DFT results

r2SCAN+rVV10 run on hexagonal wurtzite Al0.86B0.14N(0001) slab between the Ta-terminated (111) surfaces of two TaN electrodes shorted together, 8 cation planes thick, ordered alloy with zigzag chains of the rarer cation, rock-salt TaN strained to fit the film, single domain, at the interface that the polarization points toward (remark: not checked against measurements; an interface reacted; the film reconstructed here) finished: number of contacts from film B to electrode Ta, normalized by interface area = 1.8 per nm², min. contact length (film B to electrode Ta) = 2.87 angstrom, average B–Ta contact length (B in the film, Ta in the electrode) = 2.87 angstrom